DFT results

We ran r2SCAN meta-GGA on Hg on Ge's site in diamond-cubic Ge (space group Fd-3m) (net spin 2 μB at charge 0 and 1 μB at charge -1) (remark: the spin is unsure; less sure for a partly filled level; depends on the cell's size; this method missed its lab check) and found that its ε(0/1-) − E_v is 0.11 eV and its E_c − ε(0/1-) is 0.34 eV. Measurements on Ge (Fd-3m) find a defect level above the valence band of 230 meV (for Hg, acceptor) and a defect level above the valence band of 0.09 eV (for Hg, acceptor, lower level). We ran r²SCAN with HSE06 band edges on interstitial H in diamond cubic Si (space group Fd-3m) and found that its ε(1+/1-) − E_v is 0.84 eV and its E_c − ε(1+/1-) is 0.30 eV. We ran r²SCAN+rVV10 on Se substituting for W in free-standing monolayer 2H-WSe2 (remark: such values missed their lab check) and found that its ε(1+/0) − E_v is 0.05 eV, its E_c − ε(1+/0) is 1.65 eV, its charge-state transition energy E(+1/0) on the absolute vacuum scale is -5.30 eV, its ε(0/1-) − E_v is 1.16 eV, its E_c − ε(0/1-) is 0.55 eV and its charge-state transition energy E(0/-1) on the absolute vacuum scale is -4.19 eV. We ran r²SCAN+rVV10 on intralayer interstitial Li in free-standing monolayer MoTe2 (2H phase) (remark: the same atoms are lower as another defect; such values missed their lab check) and found that its ε(1+/0) − E_v is -0.22 eV, its E_c − ε(1+/0) is 1.39 eV, its charge-state transition energy E(+1/0) on the absolute vacuum scale is -5.29 eV, its ε(0/1-) − E_v is 1.04 eV, its E_c − ε(0/1-) is 0.13 eV and its charge-state transition energy E(0/-1) on the absolute vacuum scale is -4.03 eV. We ran HSE06 hybrid DFT on an oxygen self-interstitial paired with silicon at the hafnium position in HfZrO4 (space group Pc) (alloy with ordered site occupancies, energetically preferred defect structure taken separately for each charge) (remark: not checked against measurements) and found that its ε(0/2-) − E_v is 2.30 eV, its pressure coefficient of ε(0/-2) − E_V is 11 meV/GPa and its pressure dependence of the (0/-2) level depth below E_C, d(E_C − E_T)/dP is 0 meV/GPa. When a single H atom adsorbed on free-standing puckered SnSe monolayer is calculated with r²SCAN+rVV10 (remark: one charge is never the lowest in HSE06 (negative U); such values missed their lab check), the ε(1+/0) − E_v is 0.72 eV, the E_c − ε(1+/0) is 0.67 eV, the charge-state transition energy E(+1/0) on the absolute vacuum scale is -3.94 eV, the ε(0/1-) − E_v is 0.60 eV, the E_c − ε(0/1-) is 0.79 eV and the charge-state transition energy E(0/-1) on the absolute vacuum scale is -4.06 eV. When silicon at the hafnium position in baddeleyite-type HfO2 (global-minimum configuration found for each charge state) is calculated with r2SCAN meta-GGA (remark: not checked against measurements), the ε(0/1-) − E_v is 3.88 eV, the pressure coefficient of ε(0/-1) − E_V is 28 meV/GPa and the pressure dependence of the (0/-1) level depth below E_C, d(E_C − E_T)/dP is -22 meV/GPa. When a boron interstitial in 2H-WS2 (space group P63/mmc) is calculated with G0W0@r²SCAN + r²SCAN+rVV10 relaxation energies (remark: a lower state may be missing; a charge may not be stable; not converged with the cell's size; not checked against measurements), the ε(1+/0) − E_v is 0.35 eV and the ε(0/1-) − E_v is 0.62 eV. We ran HSE06 hybrid DFT on substitutional N at the O site in a-InGaZnO with In:Ga:Zn = 2:2:1 (O site with initial bond lengths O–In = 2.12, 2.19, 2.25 Å and O–Zn = 2.13 Å) (remark: a learned potential made the glass; not checked against measurements, and a related check on crystals missed; one site in one model) and found that its ε(1+/1-) − E_v is 1.59 eV. We ran G0W0@r²SCAN + r²SCAN+rVV10 relaxation energies on interstitial B in AlSb (space group F-43m) (remark: a lower state may be missing; the guest may have taken a host atom's site; spin-orbit coupling matters here, and is left out; a charge may not be stable; not converged with the cell's size; not checked against measurements) and found that its ε(1+/0) − E_v is 0.94 eV. When C substitutional at the S site of freestanding single-layer 1T-PtS2 is calculated with r²SCAN+rVV10 with spin–orbit coupling (remark: such values missed their lab check), the ε(1+/0) − E_v is -0.26 eV, the E_c − ε(1+/0) is 2.28 eV, the charge-state transition energy E(+1/0) on the absolute vacuum scale is -6.86 eV, the ε(0/1-) − E_v is 1.92 eV, the E_c − ε(0/1-) is 0.10 eV and the charge-state transition energy E(0/-1) on the absolute vacuum scale is -4.68 eV. We ran r²SCAN with HSE06 band edges on silver at the carbon position in 4H-SiC (site 2b, first coordination shell 4 × Si, average site–Si distance 1.88 Å) (remark: less sure for a partly filled d or f shell; an unsure finite-size correction; the host's gap may be too narrow) and found that its ε(3+/2+) − E_v is 1.18 eV and its E_c − ε(3+/2+) is 1.96 eV. When Zr substituting for Mo in free-standing monolayer 2H-MoSe2 is calculated with HSE06 hybrid DFT (remark: such values missed their lab check), the ε(1-/2-) − E_v is 1.54 eV, the E_c − ε(1-/2-) is 0.43 eV and the charge-state transition energy E(-1/-2) on the absolute vacuum scale is -4.18 eV. When a tantalum interstitial in hexagonal BN is calculated with r²SCAN+rVV10 with HSE06 band edges (remark: a lower state may be missing; spin-orbit coupling matters here, and is left out; less sure for a partly filled d or f shell; an unsure finite-size correction; the host's gap may be too narrow), the ε(2+/1+) − E_v is 2.00 eV and the E_c − ε(2+/1+) is 3.51 eV. When a chlorine interstitial in rhombohedral LiNbO3 (space group R3c) is calculated with r²SCAN with HSE06 band edges (remark: a lower state may be missing; the guest may have taken a host atom's site; the host's gap is unsure), the ε(3+/1+) − E_v is 1.97 eV, the E_c − ε(3+/1+) is 3.06 eV, the ε(1+/1-) − E_v is 2.78 eV and the E_c − ε(1+/1-) is 2.25 eV. We ran r²SCAN with HSE06 band edges + a polaron self-interaction correction on potassium at the indium position in ZnInGaO4 (space group R3m) (remark: the host's gap may be too narrow) and found that its ε(1-/2-) − E_v is 1.20 eV and its E_c − ε(1-/2-) is 1.83 eV. When a single Se atom adsorbed on free-standing puckered GeSe monolayer is calculated with r²SCAN+rVV10 with spin–orbit coupling (remark: one charge is never the lowest in HSE06 (negative U); such values missed their lab check), the ε(0/1-) − E_v is 1.41 eV, the E_c − ε(0/1-) is 0.16 eV and the charge-state transition energy E(0/-1) on the absolute vacuum scale is -3.56 eV. When a nickel interstitial in monoclinic ZrO2 is calculated with G0W0@r²SCAN + r²SCAN relaxation energies (remark: a lower state may be missing; less sure for a partly filled d or f shell; the host's gap may be too narrow; not converged with the cell's size; not checked against measurements), the ε(3+/2+) − E_v is 0.62 eV, the ε(2+/1+) − E_v is 2.84 eV and the ε(1+/0) − E_v is 3.95 eV. We ran HSE06 hybrid DFT on Cl on O's site in cubic Sc2O3 (space group Ia-3) (remark: the host's gap may be too narrow; this method missed its lab check) and found that its ε(1+/0) − E_v is 5.07 eV, its E_c − ε(1+/0) is 0.64 eV, its ε(0/1-) − E_v is 5.34 eV and its E_c − ε(0/1-) is 0.38 eV. We ran r2SCAN meta-GGA on interstitial O in amorphous In-Ga oxide (In:Ga = 1:2) (at a site where it rests at charge 0 as a peroxide ion, with O bonded to Ga at 1.88 Å, Ga at 2.12 Å, and O bonded to Ga at 2.00 Å, Ga at 2.01 Å) (remark: a learned potential made the glass; not checked against measurements, and a related check on crystals missed; one site in one model; includes a lasting rearrangement of the glass) and found that its ε(0/2-) − E_v is 0.64 eV. We ran DD-RSH-CAM on interstitial Zn in zinc-blende InSb (space group F-43m) (remark: an unsure finite-size correction; a lower state may be missing; spin-orbit coupling matters here, and is left out; a less sure level; a charge may not be stable; this method missed its lab check) and found that its ε(2+/1+) − E_v is 0.17 eV and its E_c − ε(2+/1+) is 0.26 eV. We ran HSE06 hybrid DFT on interstitial N in rhombohedral YOF (space group R-3m) (remark: a lower state may be missing; the host's gap may be too narrow; this method missed its lab check) and found that its ε(2+/1+) − E_v is 2.11 eV, its E_c − ε(2+/1+) is 4.52 eV, its ε(1+/1-) − E_v is 2.88 eV and its E_c − ε(1+/1-) is 3.75 eV. We ran DD-RSH-CAM + a hydrogenic model with r²SCAN's band mass on Zr on In's site in zinc-blende InAs (space group F-43m) (remark: spin-orbit coupling matters here, and is left out; less sure for a partly filled d or f shell; this method missed its lab check) and found that its ε(1+/0) − E_v is 0.53 eV and its E_c − ε(1+/0) is 0.00 eV. We ran rev-vdW-DF2 on Sb on Sn's site in free-standing monolayer 1T-SnS2 (remark: such values missed their lab check) and found that its ε(1+/0) − E_v is 0.68 eV, its E_c − ε(1+/0) is 0.80 eV, its charge-state transition energy E(+1/0) on the absolute vacuum scale is -6.27 eV, its ε(0/1-) − E_v is 1.29 eV, its E_c − ε(0/1-) is 0.20 eV and its charge-state transition energy E(0/-1) on the absolute vacuum scale is -5.66 eV.